Computed values

1. aqueous-phase scission of the silicon–oxygen bond in Si(OH)2F-OSiH3 (a molecular model for SiO2) by the F⁻ ion, associative pathway, 3 additional explicit waters, etchant concentration 1 mol/L: ωB97M-V/SMD//B3LYP-D4 (remark: this method missed its lab check) Gibbs free energy of activation ΔG‡ at 25 °C for the greatest climb from the reactants or any previously reached minimum 62.0 kJ mol⁻¹, log10 of the pseudo-first-order Eyring rate constant per bond in s⁻¹ at 25 °C and 1 mol/L etchant 1.9, Eyring log(k_2/M⁻¹ s⁻¹) per bond at 25 °C and infinite dilution 2.1
2. aqueous cleavage of the Si-H bond of Si(SiH3)(NH2)(OH)-H (a cluster model of silicon with nitrogen) by HF2⁻, associative pathway, 3 additional explicit waters, etchant concentration 1 mol/L: ωB97M-V/SMD//B3LYP-D4 (remark: this method missed its lab check; probably overstates the barrier, as another protonated group would leave first) Gibbs free energy of activation ΔG‡ at 25 °C for the greatest climb from the reactants or any previously reached minimum 74.2 kJ mol⁻¹, log10 of the pseudo-first-order Eyring rate constant per bond in s⁻¹ at 25 °C and 1 mol/L etchant -0.2, Eyring log(k_2/M⁻¹ s⁻¹) per bond at 25 °C and infinite dilution 4.4
3. F⁻-induced Si–Si bond scission in the silicon model cluster SiF3–SiH3 in water, associative pathway, 3 additional explicit waters, etchant concentration 1 mol/L: ωB97M-V/C-PCM//B3LYP-D4 (remark: this method missed its lab check) Gibbs free energy of activation ΔG‡ at 25 °C for the greatest climb from the reactants or any previously reached minimum 72.2 kJ mol⁻¹, log10 of the pseudo-first-order Eyring rate constant per bond in s⁻¹ at 25 °C and 1 mol/L etchant 0.1
4. Ge-Ge scission by H2O(l) (Ge model cluster: GeH(GeH3)2-GeH3), direct mechanism in pure water, no adduct, 3 extra explicit H2O, alternative to the lowest-energy path found: r²SCAN-D4/SMD//B3LYP-D4 (remark: this method missed its lab check; rough, as a constrained structure stands in for a saddle; ωB97M-V's barriers for Ge and SiGe are far above those from measured etch rates) Gibbs free energy of activation ΔG‡ at 25 °C for the greatest climb from the reactants or any previously reached minimum 180.7 kJ mol⁻¹